DFT results

| Crystal | Symmetry | Functional | Orbital-resolved DOS at EF for Hf 5d (eV⁻¹ per Hf atom) | Orbital-resolved DOS at EF for Ni 3d (eV⁻¹ per Ni atom) | Orbital-resolved DOS at EF for P 3p (eV⁻¹ per P atom) |
|---|---|---|---|---|---|
| Hf₂Ni₁₂P₇ (hafnium nickel phosphide) | P6̄ | r2SCAN | 0.49 | 0.35 | 0.19 |